Computed values

According to G0W0+BSE, BaSrLaBiO6 in No. 8 has a 589 nm reflectivity of 12.79 % and a RI at 589 nm of 2.114.

According to DFT (r2SCAN), L10 NbIr (-2% uniaxial strain along [001]) (remark: doubtful: two programs disagree under PBEsol) has a RI at 589 nm of 4.836 and an imaginary part of the refractive index at 589 nm of 2.955.

At the DFT-PBEsol level, rhombohedral Po shows a lattice parameter along the a axis of 4.759 Å, a lattice parameter c of 5.471 Å, a D_calc of 9.704 g/cm^3 and a ⟨d_NN⟩ of 3.298 Å. In the lab, it shows a = 5.093, c = 4.927 Å (β (A10)) and a density of 9.4 g/cm³ (β, simple rhombohedral).

At the r2SCAN+rVV10 level, Ga2B2N3P in No. 160 shows a volume of 10.2 A^3/atom.

According to DFT (r2SCAN), FeSb2O6 in P-31m (P-31m order with 33% unlike pairs) has a density of states within about 0.4 eV of the Fermi energy of 0.110 states/eV per atom, a spin polarization P close to the Fermi level of -38.36 %, a maximum spin magnetic moment on a single atom of 4.016 μB and an energy difference ΔE with respect to the P-31m arrangement having 67% dissimilar-atom pairs of 45.07 meV atom⁻¹.

According to MACE-MPA-0 (machine-learned potential), AgCu8 in No. 162 has an E_f of 0.05 eV/atom.

According to TM, Y6In2O in No. 225 has a volume of 24.8 A^3/atom.

At the r2SCAN-L level, ScAu4Sn in No. 216 (on the lattice of ScCu4Sn) shows a density of states within about 0.2 eV of the Fermi energy of 0.637 states/eV per atom.

According to HSE06+D3, In2S2Se in No. 166 (on the lattice of Sb2S2Se) has a ⟨d_NN⟩ of 2.615 Å and an average distance from the In site to its 6 nearest neighbors of 2.736 Å.

At the AM05 level, NdRh6Ge4 in P-6m2 (at 16 GPa) shows a volume of 14.3 A^3/atom.

At the DFT (r2SCAN) level, Cr4TlGa in No. 129 (remark: doubtful) shows an E_f of 0.32 eV/atom.

According to DFT (LDA), AuLi2S2 in No. 139 has a density of states within about 0.2 eV of the Fermi energy of 0.374 states/eV per atom.

At the RS-DDH level, PbZn5S5Se in No. 156 shows a computed E_gap of 1.65 eV.

At the r2SCAN+rVV10 level, CrBiTe2 in No. 166 shows a density of states within about 0.4 eV of the Fermi energy of 0.301 states/eV per atom and a maximum spin magnetic moment on a single atom of 3.180 μB.

According to MACE-MPA-0 (machine-learned potential), NbTa2W5 in Pm has a volume of 16.8 A^3/atom.

According to DFT-PBEsol, Y3ScO6 in R-3 (+3% uniaxial strain along [0001]) has a computed smallest direct gap of 4.403 eV.

At the DFT (LDA) level, La2Pt3Ag3 in No. 38 (on the lattice of La2Pt3Hg3) shows a computed E_gap of 0.00 eV.

At the PET-MAD-S 1.6 (machine-learned potential) level, Ti3NbCu2 in No. 123 shows a volume of 15.3 A^3/atom.

At the PET-OMat-S (machine-learned potential) level, HfTa2Se4 in No. 12 shows a volume of 20.6 A^3/atom.

According to HISS, Zr3MoC4 in I4/mmm (on the lattice of Ti3MoC4) has a density of states within about 0.2 eV of the Fermi energy of 0.223 states/eV per atom.

At the optPBE-vdW level, Ca2CrO4 in I4/mmm (+1.5% shear strain between [110] and [001]) shows a magnetic moment of 0.28 μB/atom.

According to PET-OMat-S (machine-learned potential), HfTaMo2O8 in No. 12 (remark: without LO-TO splitting) has a highest-frequency Γ mode without LO–TO splitting of 766 cm-1.

At the DFT (LDA) level, NbPt2SSe5 in P3m1 (at 3 GPa) shows a density of states within about 0.2 eV of the Fermi energy of 0.369 states/eV per atom.

At the hybrid DFT (HSE06) level, HgAlGaSe2Te2 in C2 shows a computed smallest direct gap of 1.817 eV and a hole conductivity effective mass (directional harmonic mean) of 0.314 m_e.

According to DFT-PBEsol, Fe3Co2Al3 in No. 160 (at 6 GPa) has a computed E_gap of 0.00 eV.

According to DFT (LDA), Rh8Au in No. 139 has a computed E_gap of 0.00 eV.

At the hybrid DFT (HSE06) level, TaW2Cu in No. 225 shows an average electron speed at the Fermi level of 2.960 10⁵ m/s.

At the evGW+BSE level, NiMoF6 in No. 148 (+1.2% uniaxial strain along [0001]) shows an E_B of the lowest-lying direct exciton of 3.237 eV and a lowest optically allowed excitonic transition energy of 3.917 eV.

According to DFT (r2SCAN), palmierite-type Ba3Nb2O8 in R-3m has a hole conductivity effective mass (directional harmonic mean) of 1.710 m_e.

At the hybrid DFT (HSE06) level, InAl3SbAs3 in No. 156 (-2% biaxial strain in the (0001) plane) shows a lattice strain Δd/d_0 of the (0001) planes of 0.950 %.

According to DFT (r2SCAN), Ge5MgSe4Te2 in No. 25 has a D_calc of 5.449 g/cm^3, a ⟨d_NN⟩ of 2.776 Å, a lattice parameter along the a axis of 3.699 Å, a b of 11.97 Å, a lattice parameter c of 6.597 Å and an average distance from the Mg site to its 6 nearest neighbors of 2.929 Å.

At the DFT (r2SCAN) level, Hf2PdSi2 in No. 127 shows a volume of 16.4 A^3/atom.